Y<sub>6</sub>Rh<sub>2</sub>Al<sub>5</sub>GaGe<sub>4</sub> (space group No. 38) was studied in DFT (r2SCAN), where its heat of formation equals -0.96 eV atom⁻¹.
Ti<sub>3</sub>MoRu<sub>3</sub>Co (space group No. 99) was studied in DFT (PBEsol), where its bulk modulus K equals 232 GPa.
Within DFT (r2SCAN), orthorhombic perovskite SrMoO<sub>3</sub> (space group No. 74) ([100]–[001] shear strain: +2.25%) is found to have an E(ε) − E(0) of 2.036 meV per atom and a shear stress of 2.354 GPa.
Within SCAN+rVV10, Co4Ni3Pt (space group P2/m) is found to have a magnetization M of 1.24 μ_B/atom.